{"compound": "InGaZnO4 (amorphous, quench rate = 3 K/ps)", "system": "O atom (bonded to 2 Ga and 1 Zn; 3.48 Å from the defect) at an O vacancy (charge +2; the missing O was bonded to 1 In and 2 Ga; nearest metals Ga at 2.2 Å, In at 2.5 Å, Ga at 2.7 Å, Ga at 3.2 Å and In at 3.7 Å)", "method": "r²SCAN", "remark": "such values missed their lab check; a learned potential made the glass; includes a lasting rearrangement of the glass", "C_Q(¹⁷O) [MHz]": 4.95, "EFG asymmetry parameter η": 0.47}